Calculated properties

crystal  space group  system  functional  total magnetic moment per atom [μ_B/atom]
RhCo3Ni2Pt6 intermetallic  I4/mmm  -  PBEsol+SOC  0.72
HfMnSe4  C2/m  -  rVV10  0.51
sodium actinium iron selenide (NaAc2FeSe6)  Fm-3m  -  HSE06  0.32
barium vanadium oxide (Ba5V5O14)  P-3m1  +1.5% (0001) biaxial strain, out-of-plane dimension fixed  PBEsol  0.21